DFT results

We ran DFT (r2SCAN) on the yttrium copper oxide YCu3O6 (C2/m, #12) (element: Li) and found that its mean potential for lithium intercalation is 3.62 V and its theoretical specific capacity for lithium insertion is 70 mAh/g. We ran r2SCAN+U on the cobalt manganese fluoride CoMnF8 (P-1, #2) (element: Li) and found that its mean potential for lithium intercalation is 6.99 V and its theoretical specific capacity for lithium insertion is 98 mAh/g. We ran r2SCAN+U on the scandium chromium vanadium oxide ScCrVO7 (P1, #1) (element: Li) and found that its mean potential for lithium intercalation is 3.53 V and its theoretical specific capacity for lithium insertion is 100 mAh/g.